crystal & system & theory & remark & anion vertical detachment energy [eV] \\
\hline
gaseous AlCl2(iPr-amd) & name: dichloro(N,N'-diisopropylacetamidinato)aluminium & ωB97M-V//ωB97X-D3(BJ) & not checked against measurements; the ion is at best metastable & 1.16 \\